Crystal & Space group & Method & Result \\
\hline
Ca$_{4}$Al$_{2}$Si$_{2}$O$_{11}$ & C2, No. 5 & r2SCAN & largest longitudinal e 0.39 C/m²; largest longitudinal d 2.2 pC/N; largest shear d 4.6 pC/N; size of hydrostatic d 0.2 pC/N; largest longitudinal g 13.6 mV m/N; largest thickness coupling k2 0.3 % \\
CoW2Cl10 & Cc & r2SCAN+U+rVV10 and HSE06 & largest longitudinal e 0.01 C/m²; largest longitudinal d 0.3 pC/N; largest shear d 0.6 pC/N; size of hydrostatic d 0.4 pC/N; largest longitudinal g 4.8 mV m/N; largest thickness coupling k2 0.0 % \\
CrNb$_{3}$(PO$_{4}$)$_{6}$ & R3, No. 146 & r2SCAN+U and HSE06 & largest longitudinal e 0.17 C/m²; largest longitudinal d 1.6 pC/N; largest shear d 2.8 pC/N; size of hydrostatic d 0.2 pC/N; largest longitudinal g 18.0 mV m/N; largest thickness coupling k2 0.2 % \\
MnFe2F8 & I-42m & r2SCAN+U and HSE06 & largest longitudinal e 1.62 C/m²; largest longitudinal d 22.7 pC/N; size of hydrostatic d 0.0 pC/N; largest longitudinal g 112 mV m/N; largest thickness coupling k2 10.5 %; largest shear thickness coupling k2 36.8 % \\
Ca$_{3}$Gd$_{4}$O$_{9}$ & R3, No. 146 & r2SCAN and HSE06 & largest longitudinal e 0.58 C/m²; largest longitudinal d 11.3 pC/N; largest shear d 23.4 pC/N; size of hydrostatic d 0.8 pC/N; largest longitudinal g 48.3 mV m/N; largest thickness coupling k2 0.9 % \\
defect chalcopyrite CdGa$_{2}$Se$_{4}$ & - & r2SCAN+rVV10 and r2SCAN & largest longitudinal e 0.21 C/m²; largest longitudinal d 3.5 pC/N; largest shear d 7.3 pC/N; size of hydrostatic d 0.0 pC/N; largest longitudinal g 39.3 mV m/N; largest thickness coupling k2 0.6 % \\
YInTeS & R3m, No. 160 & r2SCAN+rVV10 and r2SCAN & largest longitudinal e 0.81 C/m²; largest longitudinal d 14.8 pC/N; largest shear d 27.9 pC/N; size of hydrostatic d 19.5 pC/N; largest longitudinal g 72.5 mV m/N; largest thickness coupling k2 6.0 % \\
Mg$_{3}$In$_{2}$Se$_{6}$ & R3, No. 146 & r2SCAN+rVV10 and r2SCAN & largest longitudinal e 0.36 C/m²; largest longitudinal d 8.6 pC/N; largest shear d 13.3 pC/N; size of hydrostatic d 1.7 pC/N; largest longitudinal g 95.4 mV m/N; largest thickness coupling k2 2.3 % \\
Zn$_{2}$GeTe$_{4}$ & I$\bar{4}$2m, No. 121 & r2SCAN+rVV10 and r2SCAN & largest longitudinal e 0.06 C/m²; largest longitudinal d 1.1 pC/N; largest shear d 2.3 pC/N; size of hydrostatic d 0.0 pC/N; largest longitudinal g 10.3 mV m/N; largest thickness coupling k2 0.0 % \\
La$_{3}$CuO$_{6}$ & Cmc2$_{1}$, No. 36 & r2SCAN and HSE06 & largest longitudinal e 0.17 C/m²; largest longitudinal d 0.7 pC/N; largest shear d 2.2 pC/N; size of hydrostatic d 2.5 pC/N; largest longitudinal g 4.4 mV m/N; largest thickness coupling k2 0.1 % \\
CdZn4O5 & I-4m2 & r2SCAN & largest longitudinal e 1.10 C/m²; largest longitudinal d 11.3 pC/N; largest shear d 22.5 pC/N; size of hydrostatic d 0.0 pC/N; largest longitudinal g 103 mV m/N; largest thickness coupling k2 6.0 % \\
C$_{6}$H$_{5}$O$_{3}$PSn & Cc, No. 9 & r2SCAN+rVV10 and r2SCAN & largest longitudinal e 0.28 C/m²; largest longitudinal d 11.5 pC/N; largest longitudinal g 236 mV m/N; largest thickness coupling k2 4.9 %; largest shear thickness coupling k2 2.7 %; largest clamped film e31f 0.13 C/m² \\